M'-type TaYO4, (010)-oriented surface, 16.6 Å thin film / SevenNet-0 (machine-learned potential) / surface energy: 0.63 J/m²